formula	system	method	shortest N-Ir distance (adsorbate N, surface Ir) [Å]
N adatom on Ir(111) already carrying 2.9 PF₃ species/nm²	slab cell with a surface area of 1.03 nm²	rev-vdW-DF2	1.94